Computed values

a free-standing (110) film of 6 cation layers cut from rutile (P42/mnm) TiO2 (2×1 cell, bare, doped with 1 Hf for Ti per 38 Å² cell, dopants in the outermost cation layer) was studied in r²SCAN+rVV10 (remark: not checked against measurements), where its mean Hf ECoN equals 5.8, its average length of the bonds formed by hafnium equals 2.042 Å, its average q_Bader(Hf) equals 2.61 e and its average bond vector change in regions remote from the dopants equals 0.00 Å.